Simulation summary

formula; space group; case; theory; remark; result; experiment
Ge-I; -; S at a substitutional site (S_{Ge}), in its lowest form at each charge; DFT-r2SCAN; one charge would lose its carrier to a band; "E(2+/+) - E_VBM -0.03 eV; ∂(ε(+2/+1) − E_VBM)/∂P 8 meV/GPa; pressure dependence of the (+2/+1) level depth below E_C, d(E_C − E_T)/dP 38 meV/GPa"; Ge (Fd-3m): defect level below the conduction band 590 meV (for S, double donor, singly ionised state D+ (+/++), substitutional)
bare Al(111) surface; -; ordered monolayer of the phosphonic acid C10H6F17O3P (R-PO(OH)2 → RPO3H* + ½ H2, R = 1H,1H,2H,2H-perfluorodecyl), 2.42 molecules per nm², 1 per cell; r2SCAN+rVV10 on rev-vdW-DF2 geometries; "not checked against measurements; a thicker slab binds a little more weakly"; ΔE_rxn per molecule (vs uncoated surface + gas, negative if favourable) -3.22 eV; -
3C-SiC; F-43m; Pt substitutional on C (Pt_{C}), charge +2; PBEsol (partly with r2SCAN force constants) + T-matrix; "not checked against measurements; the defect's scattering is probably a little low; a charged defect's resonance can depend on the cell's size; from a small supercell, whose images affect the defect strongly"; frequency of the lowest phonon-scattering resonance, sharp or broad, determined from scattering phase shifts 2.5 THz; -
non-crystalline Ga-Zn oxide of metal composition Ga:Zn = 1:2; -; O atom (neighbours Ga at 1.82 Å (which has 4 O), Zn at 1.95 Å (4 O), Zn at 1.96 Å (4 O)), defect-free, quenched sample 5, 1 eV broadening, energy scale calibrated to ZnO's measured peak; LAK with a full core hole on r2SCAN geometries; "such values missed their lab check; a learned potential made the glass"; "O K-edge onset energy (σ = 0.25 Mb) 532.20 eV; O K-edge XAS centroid (528–548 eV) 538.48 eV; photon energy of the 1st of 2 absorption maxima at the oxygen K edge 534.0 eV; energy position of oxygen K-edge XANES peak 2 of 2 541.3 eV"; -